First-principles data

Compound & Space group & System & Theory & Remark & Enthalpy of formation [eV per atom] \\
\hline
Au₂MgSiS₄ & I4̄2m & - & PET-OMat-S (machine-learned potential) & - & -0.49 \\
Co₈Ti₃Sc & R3m & - & r2SCAN & doubtful: a missing or small moment may come from starting with too little spin, or none & -0.14 \\
SnNbHf₂S₈ & P2/m & - & LDA & doubtful: it includes the strain energy of another functional's geometry & -1.22 \\
ZnCoFe & P6₃/mmc & - & PET-OMat-S (machine-learned potential) & - & 0.06 \\
Ba₂HFBr₂ & P4̄m2 & - & PET-MAD-S 1.6 (machine-learned potential) & - & -2.64 \\
AuSi₂ & Pbca & - & TM & doubtful: it includes the strain energy of another functional's geometry & 0.09 \\
Ga₂BaB₂S₇ & R32 & - & WC & - & -0.71 \\
Pt₅Co₂Mn & Cmmm & - & SevenNet-0 (machine-learned potential) & - & -0.12 \\
Cu2GaBSe4 & Ama2 & - & HSE06 & doubtful: it includes the strain energy of another functional's geometry & -0.38 \\
YGe & P6₃/mmc & starting prototype: wurtzite & SCAN & doubtful: it includes the strain energy of another functional's geometry & -0.39 \\
NiAuAgSb & P3m1 & - & HSE06 & - & 0.19 \\
Na3Ag3Bi2 & R-3m & - & HSE06 & - & -0.25 \\